Calculated properties

Within DFT (r2SCAN), CdGa₃ (Cmmm) (-2% [010] uniaxial strain) is found to have a longest distance from Ga to its first shell of neighbours of 3.216 Å and a mean transverse strain of 0.814 %.